According to rev-vdW-DF2, the band of the Si-O stretch of OH bonded to Si (mixed with the bend of OH bonded to Si; motion of the slab's own bonds; the lower in wavenumber of 2 such; one mode per cell) at the reacting site after the step O-H* + MoOCl4 → O-MoOCl3* + HCl on (101) surface of α-cristobalite SiO2 with 4.9 Q³ silanols/nm² (simulation cell of 1.6 nm²) (remark: the product may have lower forms) has a d_avg of the bonds involved in the stretching mode of 1.645 Å.

According to rev-vdW-DF2, the band of the antisymmetric Si-H stretch of SiH2 bonded to C and Ge (one mode per cell) at the reacting site after the step SiH3CH3(g) → SiH2CH3* + H* (at neighbouring atoms of two dimers in one row (bare Ge and bare Ge)) on bare silicon (001) surface with a 2×1 reconstruction (simulation cell of 2.4 nm²) (remark: the product may have lower forms) has a d_avg of the bonds involved in the stretching mode of 1.496 Å.